Compound	System	Theory	Remark	Result
crystalline Hf3TiN4 on amorphous Al2O3 with 4.5 O/nm² between them	-	r2SCAN with HSE06 band edges	a learned potential made the glass; doubtful	p-SBH 3.844 eV
Ge_Ga at the Pt(110)/β-Ga2O3(100) interface	1.89×10¹⁴ atoms/cm²	r²SCAN	a lone dopant may differ; an idealized interface; this method failed its lab check on Si and Ge	substitutional impurity energy on the Ga site in bulk β-Ga2O3, relative to the main interface site 1.11 eV; ΔE of the dopant on an Ga site, atomic layer 6 of β-Ga2O3 (main interface site = 0) 1.06 eV; substitutional site energy on the Ga site in the fourth atomic layer of β-Ga2O3, relative to the main interface site 0.54 eV; E(X_Ga, second atomic layer, β-Ga2O3) − E(main interface site) 0.28 eV; substitutional site energy on the Ga site in the first atomic layer of β-Ga2O3, relative to the main interface site 0.00 eV
film of P-4m2 HgCdTe2 (112) [zincblende (110)] on P-4m2 CdZnTe2 (112) [zincblende (110)], fit 4	-	r2SCAN+rVV10 with dielectric-dependent hybrid r2SCAN band edges	not checked against measurements	valence band offset ΔEv (positive if lower in CdZnTe2) 0.25 eV; conduction band offset ΔEc (positive if lower in CdZnTe2) -1.06 eV
R3m NiS (02-21)/Pm-3m LaPb3 (110)	-	r2SCAN+rVV10	-	ideal work of separation (W_sep) 1.87 J/m2; shortest interatomic distance across the interface 2.75 Å; work function of NiS minus that of LaPb3 2.09 eV
P-4m2 InGaP2 (100) [zincblende (110)]/P-4m2 InGaAs2 (112) [zincblende (110)], fit 3	-	r2SCAN+rVV10	-	ideal work of adhesion 1.69 J/m2; shortest interatomic distance across the interface 2.39 Å; potential energy step across the interfacial dipole layer 0.27 eV
Nb (110)/orthorhombic perovskite-type YAlO3 (100) stack	-	r2SCAN+rVV10 with HSE06 band edges	-	n-SBH 2.53 eV
film of P63/mmc InSe (0001) on P-31m CdAs2O6 (10-10)	-	r2SCAN+rVV10 with HSE06 band edges	-	valence band offset ΔEv (positive if lower in CdAs2O6) 4.11 eV; conduction band offset ΔEc (positive if lower in CdAs2O6) 1.01 eV
I-42d CuInTe2(110) on F-43m GaSb(110)	-	HSE	this method missed its lab check	conduction band offset ΔEc (positive if lower in GaSb) -0.15 eV
β-Al0.5In0.25Ga1.25O3/β-Al0.75Ga1.25O3 on β-Al0.75Ga1.25O3(001)	-	a dielectric-dependent hybrid + SOC	-	conduction band offset ΔEc (positive if lower in β-Al0.5In0.25Ga1.25O3) 0.512 eV; calculated energy gap of β-Al0.5In0.25Ga1.25O3 5.264 eV; calculated energy gap of β-Al0.75Ga1.25O3 5.937 eV
crystalline TaWC2 in contact with amorphous Al2O3, with 4.5 O/nm² at the interface	-	r²SCAN	a learned potential made the glass; this method failed its lab check	effective work function of the metal on the dielectric 4.321 eV
crystalline Pt3Ag on amorphous ZrO2 with 7 O/nm² between them	-	r²SCAN	a learned potential made the glass	Φm of the separated electrode 6.003 eV; unrelaxed interfacial separation energy per unit area 1.755 J/m2
Cmce LaOS (201)/P3121 Te (10-10)	-	r2SCAN+rVV10	-	ideal work of separation (W_sep) 0.37 J/m2; shortest interatomic distance across the interface 2.59 Å; dipole potential step across the interface -0.38 eV
Pm-3m ScPd3(110) on P63/m Si3N4(10-10)	-	r2SCAN+rVV10	this method failed a lab check: work of separation	ideal work of separation (W_sep) 3.08 J/m2
I4/m Ti5Se4 (110) on top of F-43m CdS (110)	-	r2SCAN+rVV10 with HSE06 band edges	this method failed a lab check: a barrier's change between two metals on one substrate	n-SBH -0.07 eV; p-SBH 2.18 eV
β-AlGaO3/β-Al1.5In0.5O3 on β-AlGaO3(010)	-	a dielectric-dependent hybrid + SOC	-	conduction band offset ΔEc (positive if lower in β-AlGaO3) -0.433 eV; calculated energy gap of β-AlGaO3 6.405 eV; calculated energy gap of β-Al1.5In0.5O3 6.210 eV
β-Al0.75In0.5Ga0.75O3/β-Al0.25In0.25Ga1.5O3 heterostructure, (010) orientation, at the in-plane lattice constant of β-Al0.25In0.25Ga1.5O3	-	a dielectric-dependent hybrid + SOC	-	conduction band offset ΔEc (positive if lower in β-Al0.75In0.5Ga0.75O3) -0.011 eV; calculated energy gap of β-Al0.75In0.5Ga0.75O3 4.956 eV; calculated energy gap of β-Al0.25In0.25Ga1.5O3 4.944 eV